Simulation summary

one adsorbed Ir atom at an A-type step (square microfacet) of Ir(111) with an alternating Ir–Ag step edge; transition-state theory on PBEsol with r²SCAN+rVV10's prefactor (remark: the same calculation in r2SCAN+rVV10 missed its lab check on barriers; the adatom is metastable, as it's lower once it enters or rearranges the surface; the added element's arrangement is assumed); k<sub>hop</sub>,down per path (T = 25 °C) 8.7e-14 s⁻¹; k<sub>hop</sub>,down per path (T = 100 °C) 1.2e-08 s⁻¹; k<sub>hop</sub>,down per path (T = 250 °C) 0.0080 s⁻¹; k<sub>hop</sub>,down per path (T = 400 °C) 14 s⁻¹
single Rh adatom at a B-type step on Rh(111) with 50% Al in the edge row, at every other site; transition-state theory on PBEsol (remark: the same calculation in r2SCAN+rVV10 missed its lab check on barriers; the adatom is metastable, as it's lower once it enters or rearranges the surface; the added element's arrangement is assumed); k<sub>hop</sub>,down per path (T = 25 °C) 0.0023 s⁻¹; k<sub>hop</sub>,down per path (T = 100 °C) 2.4 s⁻¹; k<sub>hop</sub>,down per path (T = 250 °C) 6500 s⁻¹; k<sub>hop</sub>,down per path (T = 400 °C) 510000 s⁻¹
one adsorbed Al atom at an A-type step (square microfacet) of Al(111) with an alternating Al–Ge step edge; transition-state theory on RPBE with r²SCAN+rVV10's prefactor (remark: the same calculation in r2SCAN+rVV10 missed its lab check on barriers; the adatom is metastable, as it's lower once it enters or rearranges the surface; the added element's arrangement is assumed); k<sub>hop</sub>,down per path (T = 25 °C) 1.1e+06 s⁻¹; k<sub>hop</sub>,down per path (T = 100 °C) 2.1e+07 s⁻¹; k<sub>hop</sub>,down per path (T = 250 °C) 6.1e+08 s⁻¹; k<sub>hop</sub>,down per path (T = 400 °C) 4e+09 s⁻¹
isolated Ru adatom at the A-type step (square microfacet) of Ru(0001), with every third edge site occupied by Mg; transition-state theory on RPBE with PBEsol's prefactor (remark: the same calculation in r2SCAN+rVV10 missed its lab check on barriers; the adatom is metastable, as it's lower once it enters or rearranges the surface; the added element's arrangement is assumed); k<sub>hop</sub>,down per path (T = 25 °C) 0.027 s⁻¹; k<sub>hop</sub>,down per path (T = 100 °C) 19 s⁻¹; k<sub>hop</sub>,down per path (T = 250 °C) 34000 s⁻¹; k<sub>hop</sub>,down per path (T = 400 °C) 2.2e+06 s⁻¹
lone Ir adatom at a square-microfaceted A step on Cu(111); transition-state theory on r²SCAN+rVV10 (remark: this method missed its lab check on barriers; the adatom is metastable, as it's lower once it enters or rearranges the surface); k<sub>hop</sub>,down per path (T = 25 °C) 9.9e-09 s⁻¹; k<sub>hop</sub>,down per path (T = 100 °C) 0.00013 s⁻¹; k<sub>hop</sub>,down per path (T = 250 °C) 6.2 s⁻¹; k<sub>hop</sub>,down per path (T = 400 °C) 2500 s⁻¹